First-principles data

HSE predicts that the MgPt5Pd2 (100) surface (I4/mmm) (9.7 Å film) has a vacuum work function of 5.20 eV. SCAN+rVV10 predicts that a neutral Hf vacancy in Hf2Cr3Mn (R-3m) (24-atom cell, from the pure elements) (remark: doubtful: it includes the strain energy of another functional's geometry) has a formation energy E_f of 5.39 eV. optB88-vdW predicts that the Y6GaSn2 (10-10) surface (P-62m) (7.1 Å film) has a vacuum work function of 2.60 eV. GGA-PBEsol gives the (010) surface of BaSbAs (P21/m) (4.3 Å film) a vacuum work function of 3.78 eV. optB88-vdW predicts that the NbTi2SiC4 (11-20) surface (P3m1) (8.1 Å film) (remark: doubtful: it includes the strain energy of another functional's geometry) has an E_surf of 2.04 J m⁻². BEEF-vdW gives a (001) film of MoCoNi2 (about 8 Å thick ({0001} on the underlying hexagonal axes), with Ag for the outermost Co) a DOS within ~0.2 eV of E_F of 1.159 states/eV per atom. HSE gives the (11-20) surface of RhPt3 (R-3m) (4.1 Å film) a DOS within ~0.2 eV of E_F of 1.168 states/eV per atom. r2SCAN-L predicts that a neutral Ga vacancy in Sc4RhZnGa2 (R-3m) (32-atom cell) has a DOS within ~0.4 eV of E_F of 0.605 states/eV per atom. PET-OMat-S (machine-learned potential) gives KAuCdS2 (P2/c) (remark: without LO-TO splitting) a highest optical phonon frequency at Γ of 324 cm-1. HSE gives W4CoCuAl10 (Pmmm) a DOS within ~0.4 eV of E_F of 0.115 states/eV per atom, a spin polarisation near the Fermi level of -18.54 % and a largest single-site spin moment (m_max) of 2.022 μB. mBEEF gives a neutral Au vacancy (10-fold site) in MgAu5As (P4/mmm) (28-atom cell, from the pure elements) (remark: doubtful: it includes the strain energy of another functional's geometry) a formation energy E_f of 0.52 eV. vdW-DF2 gives Cr substituting for Zn in Cu2ZnGeTe4 (I-42m) (1 in 4) (remark: doubtful: the moment doesn't fit the electron count, so bands are partly filled on this k-mesh) a total magnetic moment per cell of 3.793 μB and a largest single-site spin moment (m_max) of 3.468 μB.